First-principles data

compound & symmetry & functional & V_zz at the Ti nucleus [×10²¹ V/m²] & EFG asymmetry (Ti) & modulus of the titanium nuclear quadrupole coupling e²Qq/h [MHz] & maximum titanium nuclear quadrupole resonance (NQR) frequency [MHz] \\
\hline
Mg2Ti & P-3m1, trigonal & DFT (r2SCAN) & 3.59 & 0.00 & 21.4 & 4.59 \\